{"compound": "the gas-phase abstraction Mo((CH3)3CN)2Cl2 + SiH3 → Mo((CH3)3CN)2Cl + SiH3Cl", "method": "PBE0-D3(BJ)//ωB97X-D3(BJ)", "remark": "the same calculation in ωB97M-V missed its lab check on activation energies; the saddle lies below the separated products", "Δ‡H at 298 K (doublet PES, referenced to separated reactants) [kJ/mol]": -41.3}
{"compound": "gas-phase protolysis WH2Cp2 + CH3CH(CH3)OH → WH(CH3CH(CH3)O)Cp2 + H2", "method": "r2SCAN-D4//ωB97X-D3(BJ)", "remark": "the same calculation in ωB97M-V missed its lab check on activation energies", "ΔH‡(298 K) relative to separated reactants on the singlet surface [kJ/mol]": 205.5}
{"compound": "gas-phase protolysis Rh(EtCp)(cod) + HCOOH → Rh(HCOO)(cod) + EtCpH", "system": "EtCpH: 1-ethylcyclopentadiene, cod: 1,5-cyclooctadiene", "method": "PW6B95-D3(BJ)//ωB97X-D3(BJ)", "remark": "the same calculation in ωB97M-V missed its lab check on activation energies; part of the path wasn't followed, so the barrier may be higher", "ΔH‡(298 K) relative to separated reactants on the singlet surface [kJ/mol]": 103.9}
{"compound": "vapor-phase conversion of Ga(C2H5)3 to Ga(CH3C(O)O)(C2H5)2 by protonolysis with CH3C(O)OH (byproduct C2H6)", "method": "ωB97M-V//ωB97X-D3(BJ)", "remark": "this method missed its lab check on activation energies", "ΔH‡(298 K) relative to separated reactants on the singlet surface [kJ/mol]": -38.2}